OH-terminated α-cristobalite SiO2(101) with 4.9 single Si-OH groups per nm², band of the O-H stretch of hydrogen-bonded OH bonded to Hf and Si (one mode per cell) at the reacting site before the step O-HfBr3* + H → O-HfBr2* + HBr (earlier: HfBr4 binds at O-H and loses Br as HBr), in-plane cell area of 1.6 nm²; DFT (PBEsol) (remark: not checked against measurements); infrared intensity (per cell, field normal to the surface): 2.1 km/mol
InGaZnO4 (amorphous, surface OH: 6.9 nm⁻²), band of the antisymmetric W-F stretch of F bonded to W (mixed with the Ga-O stretch of OH bonded to Ga and In; 2 modes per cell) at the reacting site after the step O-H* + O-WF5* → (O)2WF4* + HF (earlier: WF6 binds at O-H and loses F as HF), in-plane cell area of 1.2 nm²; rev-vdW-DF2 (remark: not checked against measurements; one small patch, and a learned potential made the glass; the product may have lower forms); infrared intensity (per cell, field normal to the surface): 12 km/mol
otherwise H-covered Si(001)-2×1, band of the antisymmetric Ge-H stretch of GeH2 bonded to two Ge (one mode per cell) at the reacting site after the step Ge2H6(g) → Ge2H5* + H* (at the two atoms of one dimer (bare Si and bare Ge)), 2.4 nm² cell; rev-vdW-DF2 (remark: not checked against measurements; the product may have lower forms); infrared intensity (per cell, field normal to the surface): 3.4 km/mol
clean W(110), band of the antisymmetric Mo-F stretch of F bonded to Mo and W (mixed with the W-F stretch of F bonded to Mo and W; 2 modes per cell) at the reacting site after the step MoF6 → MoF5* + F*, in-plane cell area of 1.1 nm²; r²SCAN+rVV10 (remark: not checked against measurements; the product may have lower forms); infrared intensity (per cell, field normal to the surface): 0.4 km/mol